Simulation summary

Q: What does DFT-r2SCAN give for KYCu2P2 (P-3m1)?
A: The net spin moment is 0.00 μB per atom.

Task: estimate the DFT-r2SCAN result for CsInO2 (Pna21).
Answer: ΔE_f -1.67 eV/atom

Task: estimate the DFT-r2SCAN result for Mg5PdAl3 (P-62m).
Answer: volume per atom 19.1 A^3/atom

Q: What does r²SCAN with spin-orbit coupling give for dimercury sulfate (Pmma)?
A: The r2SCAN spin splitting at the valence band maximum is 0.000 meV, the α_R (VBM, r2SCAN) is 0.00 eV Å, the CB-edge spin splitting Δ_c from r2SCAN is 0.000 meV, the Rashba coupling strength α_R at the bottom of the conduction band in r2SCAN is 0.00 eV Å and the ΔE_valley (VBM, r2SCAN) is 0.000 meV.